Computed values

Q: What does r2SCAN give for Cu at the Σ5 (001) twist grain boundary in bcc Mo (substituting on the most open Mo site, one solute atom per 0.99 nm²) (remark: this method missed its lab check)?
A: The solute segregation energy, referenced to a substitutional site in bulk Mo (negative values favour segregation) is -0.47 eV.